Computed values

non-crystalline SiO₂ with 4.1 surface OH groups per square nanometer, reaction O-H* + HfCl4 → O-HfCl3* + HCl at a full inhibitor layer of butanoic acid (bound by nPrCOOH + OH* → C4H7O2* + H2O; 3.4 per nm²), 1.45 nm² periodic slab, gas held at 10 Pa
functional: transition-state theory on r²SCAN+rVV10
remark: not checked against measurements; from a constrained structure, not a true saddle; one patch of a glass that a learned potential made; the slab has a lower form; with estimated vibrations
log10 of the net rate per site in s⁻¹ at 150 °C, ignoring competing reactions: -10.4
log10 of the net rate per site in s⁻¹ at 250 °C, ignoring competing reactions: -5.9
log10 of the net rate per site in s⁻¹ at 350 °C, ignoring competing reactions: -3.5

β-phase Si₃N₄(0001) covered by 6.0 OH and 6.0 NH per nm², reaction O-[C3H9Si]* + MoO2Cl2 → O-MoOCl2(O[C3H9Si])* at a full inhibitor layer of (dimethylamino)trimethylsilane (bound by SiMe3(NMe2) + H* → SiC3H9* + C2H7N; 2.0 per nm²), less one molecule per cell,, 1.50 nm² periodic slab, gas held at 10 Pa
functional: transition-state theory on r²SCAN+rVV10
remark: not checked against measurements; an unconfirmed saddle; the slab has a lower form; with estimated vibrations
log10 of the net rate per site in s⁻¹ at 250 °C, ignoring competing reactions: -16.5
log10 of the net rate per site in s⁻¹ at 400 °C, ignoring competing reactions: -12.8
log10 of the net rate per site in s⁻¹ at 550 °C, ignoring competing reactions: -10.6